Simulation summary

Q: What does PBEsol+U give for tetragonal Tl2MnSnTe4 (#121)?
A: The maximum spin magnetic moment on a single atom is 4.532 Bohr magnetons.

Q: What does HSE06+D3(BJ) give for orthorhombic CuSiO3 (#51) ((001) in-plane biaxial strain of -1%) (remark: not the ground state)?
A: The maximum spin magnetic moment on a single atom is 0.776 Bohr magnetons, the strain energy is 1.386 meV atom⁻¹ and the avg. in-plane stress (+ = tension) is -1.986 GPa.